Within HSE03, O_i^{×} in magnesium chromate (C2/m) (24-atom supercell) is found to have a computed largest energy gap near the Fermi level of 2.627 eV and a computed HOMO-LUMO gap of 2.627 eV. Within HSE, Pb substituting for Si in β-Y2Si2O7 (C2/m) (1 in 6) is found to have a substitutional energy of 8.32 eV. RuCo3Ni3Zn (Fmm2) was studied in GGA-PBEsol, where its density equals 9.851 g/cm3, its mean NN distance equals 2.469 Å, its length of lattice vector a equals 7.066 Å, its lattice parameter b equals 7.071 Å, its lattice constant c equals 14.02 Å and its Ni–neighbour distance averaged over the 12 closest atoms equals 2.493 Å. Ti2Ni12AlGa (I4/mmm) was studied in GGA-PBEsol, where its compression modulus equals 212 GPa. As measured, undoped MgGeP2 (sphalerite, F-43m) has a band gap of 2.0 eV. Hf substituting for Mg in MgGeP2 (I-42d) (1 in 8) was studied in HSE (remark: doubtful: the run may have ended in a false, metastable or unconverged electronic or spin state), where its computed largest energy gap near the Fermi level equals 1.454 eV, its computed HOMO-LUMO gap equals 0.000 eV, its cell spin magnetic moment equals 0.250 μ_B and its largest single-site spin moment (m_max) equals 0.068 μ_B. The (010) surface of MnP-type WP (Pnma) (6.5 Å film) was studied in GGA-PBEsol, where its surface energy σ equals 2.33 J m-2. Ir substituting for Cu in Cu2ZnSnSe4 (I-42m) (1 in 8) was studied in PET-OMat-S (machine-learned potential), where its substitutional energy equals 2.12 eV. Ti substituting for Ge (site 1 of 2) in Pt2Ge (P31m) (1 in 9) was studied in BEEF-vdW, where its N(E) within ~0.4 eV of EF equals 0.298 states/eV per atom. Within GGA-PBEsol, Pb_Li in rubidium lithium molybdate (Cc) (site fraction 1/4) is found to have a substitutional energy of 4.20 eV. Within LDA, Sn_Ti in a sheet of TiZrTaSe6 (site fraction 1/4) is found to have a vacuum work function of 5.34 eV. Within r²SCAN, Nb8As3P5 (Amm2) is found to have a length of lattice vector a of 3.379 Å, a lattice parameter b of 6.776 Å and a lattice constant c of 23.18 Å. Pd2Ge2SeS (P21) was studied in LDA (remark: doubtful: it includes the strain energy of another functional's geometry), where its heat of formation equals -0.53 eV per atom. The (110) face of Mg5ZnGa4 (P4/mmm) (7.0 Å thick layer) was studied in LDA (remark: doubtful: the cells may differ in a second way, such as a distortion that only some of them made, so their differences needn't come from the stated change), where its vacuum work function equals 3.87 eV. Within r²SCAN, Y_Zr in Zr2ZnGa3 (R-3m) (site fraction 1/8) is found to have a length of lattice vector a of 5.287 Å, a lattice constant c of 12.71 Å, an average distance from the dopant site to its 16 nearest neighbors of 3.148 Å and an atomic volume change ΔΩ/Ω0 of 1.664 %. Within optPBE-vdW, the (100) face of BaCoRhGe2 (I-4m2) (4.1 Å thick layer) is found to have a N(E) within ~0.2 eV of EF of 0.688 states/eV per atom. Si substituting for Ru in RuB2 (Pmmn) (1 in 8) was studied in TM, where its N(E) within ~0.4 eV of EF equals 0.257 states/eV per atom. Within r2SCAN+D3(BJ), TaSnS2Se2 (P-3m1) is found to have a length of lattice vector a of 3.580 Å and a lattice constant c of 12.13 Å. Within r²SCAN, the (110) face of Y2CuO4 (Cmce) (12.3 Å thick layer) is found to have a surface energy σ of 1.69 J m-2. Within HISS, the (010) surface of CuHgSI (Pna21) (12.5 Å film) is found to have an IP of 6.41 eV. Zn_Pd in PdNi2Sn (P4/mmm) (site fraction 1/8) was studied in optPBE-vdW (remark: doubtful: it includes the strain energy of another functional's geometry), where its substitutional energy equals 0.29 eV. Within vdW-DF2, Sn substituting for Sb in LiTl2SbCl6 (C2/m) (1 in 4) (remark: doubtful: it includes the strain energy of another functional's geometry) is found to have a substitutional energy of 0.13 eV. Within r2SCAN+rVV10, MgZn2Sn5O8 (Pmm2) is found to have a density of 5.530 g/cm3, a mean NN distance of 2.058 Å, a length of lattice vector a of 5.444 Å, a lattice parameter b of 5.446 Å, a lattice constant c of 8.877 Å and a Mg–neighbour distance averaged over the 4 closest atoms of 1.981 Å. The (100) surface of ZrRu2Si2 (I4/mmm) (4.1 Å film) was studied in GGA-PBEsol, where its N(E) within ~0.2 eV of EF equals 1.081 states/eV per atom. Within HSE12s, KH2N (P21212) is found to have a computed minimum direct band gap of 3.980 eV. Ti2NbIn (Fm-3m) was studied in LDA, where its N(E) within ~0.2 eV of EF equals 0.914 states/eV per atom and its Fermi-surface average of vF equals 3.436 10⁵ m/s. Ga3BN3P (P3m1) was studied in MACE-MPA-0 (machine-learned potential), where its volume per atom equals 11.9 Å3/atom. Within LAK, Ta3Nb4CN6 (P3m1) is found to have a N(E) within ~0.4 eV of EF of 0.241 states/eV per atom. Within GAM, the (0001) face of Pt2AuAg3 (P-3m1) (14.1 Å thick layer) is found to have a computed energy gap of 0.00 eV. Within SevenNet-0 (machine-learned potential), Zn substituting for Ga (site 3 of 5) in InGa5As4Sb2 (Pmm2) (1 in 10) is found to have a substitutional energy of 0.08 eV. The (110) face of Rh5Ni (P4/mmm) (3.8 Å thick layer) was studied in r²SCAN, where its vacuum work function equals 5.20 eV. Within MS-B86bl, NiCu2AgAl (Pm) (remark: doubtful: it includes the strain energy of another functional's geometry) is found to have a heat of formation of 0.07 eV per atom. TlGeF2Br (P2_1/m) was studied in r2SCAN+rVV10 (remark: doubtful: it includes the strain energy of another functional's geometry), where its heat of formation equals -1.74 eV per atom.